Calculated properties

According to HSE06+D3(BJ), Hf2Pt3S7Se3 (Cm) has a calculated smallest direct gap of 1.371 eV and a hole mass (harmonic mean over directions) of 0.346 m_e. According to TASK, the (101) surface plane of rubidium hexabromotellurate(IV) (I4/m) (6.2 Å film) has a calculated smallest direct gap of 3.283 eV.